Calculated properties

[r2SCAN] MoSnS2Se2 in #156 (remark: doubtful): near-Fermi-level density of states (DOS, window half-width ≈ 0.2 eV) = 0.226 states/eV per atom